r²SCAN-D4//ωB97X-D3(BJ) predicts that the gas-phase dissociative electron attachment e⁻ + isoprene → CH2CHCCH2 + CH3⁻ (parent molecule: 2-methyl-1,3-butadiene) (remark: not checked against measurements) has a thermochemical threshold energy at 0 K of 3.54 eV.

PBEsol predicts that N at the coincidence interface of Mo(110) with Ti-terminated TiN(111) (one solute atom per 0.98 nm², matched at 14:13 surface cells, rotated by 0.8°, TiN strained by 0.2% and -2.7%) (remark: the same calculation in r2SCAN missed its lab check; an idealized interface, with no sites tried inside the TiN) has a Rice-Wang change in the work of separation per solute atom (negative if embrittling) (solute on the Mo fracture surface) of 0.39 eV.

rev-vdW-DF2//r²SCAN+rVV10 predicts that the etch step *WOCl2 + *Cl → WOCl3(g) (the W is an adatom, and takes Cl from the terrace) on W(110) with a terrace Cl coverage of 0.9 nm⁻² (in-plane supercell area: 1.13 nm2) (remark: not checked against measurements; a higher saddle may lie on the way; the open-shell product is less sure) has an overall barrier (largest rise from any state to a later one, desorption included) of 5.47 eV.

rev-vdW-DF2 predicts that the reaction acac* → CH3C(CH)O* + CH3CO* on Ru(10-15) (acac: acetylacetonate) has a C-C distance in the transition state (breaking bond) of 1.89 Å, a magnitude of the transition state's imaginary frequency (rigid slab) of 376 cm-1, a net Bader charge on the adsorbate in the transition state of -0.84 e and a zero-point correction to the forward barrier of -0.06 eV.

LAK on r²SCAN geometries gives an O atom (bonded to 1 In, 1 Ga and 2 Zn; 2.63 Å from the defect) at interstitial H (charge -1; as H on metal; nearest metals In at 1.9 Å, In at 2.0 Å, In at 2.2 Å, Zn at 2.9 Å and Ga at 3.2 Å) in amorphous In-Ga-Zn oxide (In:Ga:Zn = 2:2:1) (remark: such values missed their lab check; a learned potential made the glass; usually not the lowest form at this charge) a quadrupole coupling C_Q of ¹⁷O of -2.78 MHz.

B3LYP-D4/C-PCM with no outer waters gives the aqueous [Sb(C₄H₃O₆)(OH)]⁻ ion (distorted trigonal pyramidal, singlet, ligand bound by 1 alcohol O and 1 carboxyl O, protonated at alcohol O; ligand, in any protonation state: L-tartrate) a highest harmonic wavenumber of 3507 cm-1.

ωB97M-V//ωB97X-D3(BJ) gives gaseous SiMe (name: methylsilicon) a Si 3p share of the orbital emptied by vertical ionization of 94 %, a H 1s share of the orbital emptied by vertical ionization of 5 % and a root-mean-square radius of the orbital emptied by vertical ionization of 1.7 Å.

optB88-vdW//rev-vdW-DF2 gives an adlayer of atomic O on Ni-terminated δ-Ni2Si(100) (axes b < a < c) (1.05 nm² cell) (remark: not checked against measurements; the surface itself rearranges) a mean formation energy per adsorbate (7.6 per nm², against O2(g)) of -2.58 eV and a mean formation energy per adsorbate (9.6 per nm², against O2(g)) of -2.55 eV.

r²SCAN+rVV10//rev-vdW-DF2 gives WBr₂* + H* → WBr* + HBr* on Si-terminated tetragonal WSi₂(112) (remark: this method puts whole depositions too far uphill) a reaction energy (each species adsorbed separately) of 1.79 eV.

r²SCAN gives an In atom (bonded to 6 O; 2.61 Å from the defect) at an O vacancy (charge 0; the missing O was bonded to 2 In and 2 Zn; nearest metals Zn at 1.6 Å, Zn at 1.7 Å, In at 1.9 Å, In at 2.6 Å and Ga at 3.4 Å) in a-InGaZnO (In:Ga:Zn = 2:1:2) (remark: not checked against measurements; a learned potential made the glass; with the core hole its sign may differ) an initial-state In 1s binding-energy shift (relative to its element's mean in the defect-free film) of 0.20 eV and an initial-state In 1s binding-energy shift (relative to the same atom without the defect) of 0.20 eV.

harmonic transition-state theory on RPBE//rev-vdW-DF2 predicts that the fragmentation of adsorbed RuH₂(PF₃)₄ into RuH₂(PF₃)₃ and PF₃ adspecies on Al-terminated RuAl(100) (remark: only an estimate, as no saddle converged; the reactant is unbound in this method, so this means little) has a log10 of the forward rate constant in s⁻¹ (200 °C) of 10.7, a log10 of the forward rate constant in s⁻¹ (300 °C) of 11.2 and a log10 of the forward rate constant in s⁻¹ (400 °C) of 11.6.

PBE0-D3(BJ) on r²SCAN+rVV10 geometries gives the reaction Si-N + HBr → Si-Br + H-N of one molecule with one Si-N bond in Si₂N₂O (amorphous) (one bond of length 1.87 Å, chosen for low product energy, between the attacked Si (bound to 1 O and 3 N) and the departing N (bound to 3 Si, at 89° and 153° to the bond)) (remark: a learned potential made the glass) a computed gap of the cell at Γ (before the molecule comes) of 4.96 eV, a computed gap of the cell at Γ (with the molecule beside it, before it reacts) of 4.94 eV, a computed gap of the cell at Γ (at the transition state) of 5.02 eV and a computed gap of the cell at Γ (in the product) of 5.12 eV.

r²SCAN+rVV10 gives the reaction HI(g) → I(surface) + 1/2 H2(g) on Ir(111) + 3.9 I/nm² (adsorbed on the bare surface) (in-plane supercell area: 0.76 nm2) (remark: this method missed its lab check) a mean reaction energy (from zero up to this coverage) of -2.13 eV.

HSE06 predicts that an Al_{Sn}-V_{O} pair in cassiterite (SnO₂) (charge +2, spin 1/2, about Cs symmetry, nucleus: Sn with 6 O at 2.02 to 2.26 Å, 2.26 Å from the atom with the most spin) (remark: the isotropic part lacks core polarization) has an isotropic ¹¹⁹Sn hyperfine coupling a of 74.8 MHz and an axial ¹¹⁹Sn hyperfine coupling b (A∥ = a + 2b) of 4.37 MHz.

rev-vdW-DF2 gives NH on P's site in free-standing monolayer phosphorene (remark: not checked against measurements) a formation energy when neutral (from N2 gas, H2 gas and black P) of 0.79 eV and a formation energy when neutral (with P from the monolayer itself and the rest from the elements) of 0.90 eV.

HSE06-D3(BJ)//r²SCAN+rVV10 with a CCSD(T) cluster correction gives the etch step (*Si)3Si(CH3) + HCl(g) → (*Si)2SiCl(CH3) + *SiH (HCl breaking the Si-Si back bond) on Si(111), with one CH3 on each top Si atom (1.15 nm² cell) (remark: r2SCAN+rVV10 missed its lab check on barriers) an activation barrier (from the adsorbed state) of 2.39 eV, a transition-state energy (relative to the separated reactants) of 2.27 eV and a reverse barrier of 1.26 eV.

LAK on r²SCAN geometries gives a Zn atom (bonded to 4 O; 3.53 Å from the defect) at interstitial H (charge -1; as a hydroxyl; nearest metals Zn at 2.4 Å, Zn at 2.5 Å, In at 2.6 Å, In at 2.8 Å and In at 3.0 Å) in amorphous In-Ga-Zn oxide (In:Ga:Zn = 2:1:1) (remark: such values missed their lab check; a learned potential made the glass; metals trap two of the electrons, and in HSE06 such forms are almost never as stable as charge +1) a quadrupole coupling C_Q of ⁶⁷Zn of -13.7 MHz.

RPBE gives the edge-character basal-slip ⟨a⟩ dislocation in Co (P6₃/mmc, #194) (b = 1/3⟨11-20⟩, line direction ⟨1-100⟩, slip plane (0001), dislocation dipole array with core separation 22 Å) (remark: not checked against measurements) a line energy (core and elastic parts) of 0.828 eV/Å, a prelogarithmic elastic factor of 0.425 eV/Å and an excess volume per unit length of 2.5 Å³/Å.

TASK on r²SCAN geometries predicts that Ge (Fd-3m) doped with 1.56 at.% substitutional Te (6.8×10²⁰ cm⁻³) (periodic arrangement of neutral dopant atoms, undoped bulk r2SCAN cell dimensions, without spin-orbit coupling, E_CBM evaluated at L) (remark: not checked against measurements) has an energy of the conduction valley at Γ relative to the band edge (undoped host) of -0.077 eV, a change on doping in the energy of the conduction valley at Γ relative to the band edge of 0.046 eV, an energy of the conduction valley at 0.81 of the way from Γ to X relative to the band edge (undoped host) of 0.439 eV and a change on doping in the energy of the conduction valley at 0.81 of the way from Γ to X relative to the band edge of -0.139 eV.

r²SCAN on r²SCAN+rVV10 geometries predicts that a free-standing (100) film of 6 cation layers cut from monoclinic (P21/c) HfO2 (with 1 × (3 O replaced by 2 N) on each face per 27 Å² cell) (remark: not checked against measurements) has a surface energy (mean of both faces, relative to the crystal and free NH3 and H2O at 0 K) of 4.99 J/m2, an energy relative to the bulk monoclinic (P21/c) phase and free NH3 and H2O at 0 K of 1411.0 meV per cation, an energy change from the bare film (per 3 O replaced by 2 N, taking up NH3 and giving off H2O, negative if favorable) of 5.130 eV and a magnitude of the difference between its faces' vacuum levels of 0.11 eV.

rev-vdW-DF2 gives a layer of adsorbed CHC on β-Mo₂N(001) with mixed Mo/N termination (periodic surface cell of 1.08 square nanometres) (remark: not checked against measurements; the surface itself rearranges; a forced packing, past saturation) a mean formation energy per adsorbate (13.0 per nm², against CH4(g) and H2(g)) of 3.78 eV.

PBE0-D3(BJ)/SMD//B3LYP-D4 gives the aqueous cleavage of the Si-Si bond of SiH2-SiH2 in the ring SiH2(SiH2)4 (a cluster model of amorphous silicon) by F⁻ (1 M etchant, 3 more waters treated explicitly, associative channel) (remark: this method missed its lab check; the change with temperature is unreliable) a log10 of the Eyring rate per bond in s⁻¹ (80 °C, 1 mol/L of etchant) of -1.9.

PBEsol gives Ir randomly substituted for Si in IrSi (Pnma, #62) (24% of Si sites, equivalent to 12.0 per 100 total lattice sites) (remark: many defects may have changed form on relaxing; a cell changed shape, which a film might not allow) a density of 14.9 g/cm³ and a volume change from the perfect crystal with as many sites (uncertain by 0.5 points or more) of 3.2 %.

rev-vdW-DF2 gives gaseous Zr(C8H8F3)2Cl2 (C8H8F3 has SMILES FC(F)(F)CC[c-]1cccc1) (from the crystal with space group C2/c, 2 formula units per primitive cell) a dipole moment of 8.51 D, a mean Zr-Cl bond length of 2.429 Å and a mean Zr-C bond length of 2.533 Å.

ωB97M-V//ωB97X-D3(BJ) gives dissociative electron capture by gaseous ClF₄ to give ClF₃ + F⁻ (remark: not checked against measurements) a thermochemical threshold energy at 0 K of -2.81 eV.

RPBE//rev-vdW-DF2 predicts that the surface step CH₃CHCH₂* + O* → CH₂CHCH₂* + OH* on the (111) face of copper (remark: not checked against measurements) has a reaction energy (each species adsorbed separately) of -0.03 eV.

r²SCAN+rVV10 gives the etch step CF4(g) → CF3 (on 1 O and 1 Ti) + F (on 1 Ti) (CF4 breaking its C-F bond) on clean (110) facet of rutile-structured TiO₂ (in-plane supercell area: 1.15 nm2) (remark: sensitive to the slab's thickness) a F-C distance at the transition state (a bond that the reaction breaks) of 2.22 Å and a lower bound on the transition state's imaginary frequency of 248 cm-1.

RPBE on rescaled r²SCAN geometries predicts that a free-standing (111) slab, 0.66 nm thick, of Rh (Fm3̄m, #225) (3 layers of atoms, upper face decorated with ordered hydrogen adatoms (8 nm⁻²), J ∥ [12̄1], T = 300 K) (remark: not checked against measurements; functionals differ widely on its moments) has a ballistic conductance per width (Fermi level shifted by -0.2 eV) of 16.8 G₀/nm, a ballistic conductance per width (Fermi level shifted by -0.1 eV) of 15.8 G₀/nm, a ballistic conductance per width (Fermi level shifted by +0.1 eV) of 15.4 G₀/nm and a ballistic conductance per width (Fermi level shifted by +0.2 eV) of 14.8 G₀/nm.

PBEsol ΔSCF on r²SCAN+rVV10 geometries predicts that a surface Mo atom (bonded to 10 Mo, and to N of the adsorbate; 0.1 Å above the adsorbate-free surface's top heavy atom) beside the adsorbed product of the step NMe2* → MeN=CH2* + H* (earlier: NMe2 is adsorbed alone) on bare Mo(110) (coverage 0.89 per nm²) (remark: its lab check passed, but had no case like this; the product may have lower forms) has a core-level Mo 3d5/2 binding energy (from the Fermi level, calibrated to one measured line) of 227.80 eV and a core-level Mo 3d5/2 binding-energy shift (relative to the substrate's own line) of -0.09 eV.

HSE06 on r²SCAN geometries gives a Zn atom (bonded to 4 O; 2.74 Å from the defect) at an O vacancy (charge +2; the missing O was bonded to 1 In, 1 Ga and 1 Zn; nearest metals Ga at 2.2 Å, In at 2.3 Å, Zn at 2.3 Å, Zn at 2.7 Å and Zn at 3.2 Å) in a-InGaZnO₄ (cooling rate 3 K/ps) (remark: such values missed their lab check; a learned potential made the glass) a quadrupole coupling C_Q of ⁶⁷Zn of 25.7 MHz.

r²SCAN+rVV10 gives the etch step (*O)3Si(OCH3) + HCl(g) → (*O)2SiCl(OCH3) + *OH (HCl breaking the Si-O back bond) on α-cristobalite SiO₂ cut along the (101) plane and hydroxylated to 4.9 Q³ Si–OH groups per nm² (lateral cell size: 1.63 nm²) a length of the new Si-Cl bond in the product of 2.07 Å and a length of the new O-H bond in the product of 0.96 Å.

PBEsol on HSE06 geometries predicts that the point defect As_{N} in beta-Si₃N₄ (charge -3, spin 1/2, on the N site with 3 Si at a mean 1.74 Å, about C1 symmetry, nucleus: N with 3 Si at 1.70 to 1.82 Å, 4.11 Å from the atom with the most spin) (remark: this charge is never the stable one) has an isotropic ¹⁴N hyperfine coupling a of 15.1 MHz, an axial ¹⁴N hyperfine coupling b (A∥ = a + 2b) of 1.99 MHz, a quadrupole coupling eQVzz/h of ¹⁴N of -2.06 MHz and a net spin on the atom (in its Voronoi cell) of 0.048 electrons.